Simulation summary

CHC(a) → CH(a) + C(a), NiSi(111), Ni/Si termination
functional: RPBE//rev-vdW-DF2
remark: the saddle has no imaginary mode on a rigid slab; the surface itself rearranges; the barrier may be too low, as DFT didn't follow the whole path
activation barrier from the adsorbed reactant: 1.57 eV

gaseous Hf(N(CH3)2)4
functional: ωB97X-D3(BJ)
dipole moment: 0.01 D